DFT results

HSE06 on r2SCAN geometries gives an O atom (bonded to 1 In and 2 Ga; 3.01 Å from the defect) at an O vacancy holding one H (charge +1; as H on metal; the missing O was bonded to 2 In and 2 Zn; nearest metals Zn at 1.7 Å, Zn at 2.0 Å, In at 2.1 Å, In at 3.0 Å and In at 3.5 Å) in amorphous InGaZnO4 (cooled at 270 K/ps) (remark: such values missed their lab check; a learned potential made the glass) a quadrupole coupling C_Q of ¹⁷O of 4.50 MHz.